DFT results

Crystal & Space group & Method & Result \\
\hline
Na3TaTe4 (sodium tantalum telluride) & I-43m, cubic & DFT-r2SCAN & electronic permittivity 7.18 \\
ThRh3B (thorium rhodium boride) & Pm-3m, cubic & DFT-PBEsol & resistivity at 300 K of a square wire 8 nm wide, with spin-orbit coupling 110.7 μΩ cm \\
Sn(TeO3)2 & P2_1, monoclinic & DFT-HSE06 & computed least direct gap 4.77 eV \\
LiInI2 & R-3m & r2SCAN+rVV10 & computed band gap 1.55 eV \\
CdZr(BO3)2 & R-3, rhombohedral & DFT-r2SCAN & volume 11.0 Å³/atom \\
Chevrel LiMo6S8 & - & r2SCAN, from the Fermi surface & mean plasma frequency 1.81 eV \\
Ag3TeS3I & R3m, rhombohedral & DFT-HSE06 & computed band gap 1.86 eV \\
SbOCl (antimonyl chloride) & P2_1/m, monoclinic & DFT-HSE06 & computed band gap 3.21 eV \\
Ba3SnO (barium tin oxide) & Imma, orthorhombic & DFT-HSE06 & computed band gap 0.00 eV \\
BaTc3As3 (barium technetium arsenide) & P6_3/m, hexagonal & r2SCAN+rVV10 & net magnetic moment 0.00 μB/atom \\
LiTa2Se4 & P-3m1 & PBEsol with the coupling to phonons & Sommerfeld coefficient γ 12.24 mJ/(mol K²) \\
LiZnP & F-43m & a calculation of effective masses (r2SCAN on HSE06's structure, without spin-orbit coupling) & hole mass in the lightest direction 0.39 mₑ; hole mass in the heaviest direction 0.39 mₑ; holes' distance to the next band at their edge 0.00 eV; electrons' least distance to the next band, among the states near their edge 1.08 eV; holes' least distance to the next band, among the states near their edge 0.00 eV; mean mass of the heavier carrier in r2SCAN 0.39 mₑ \\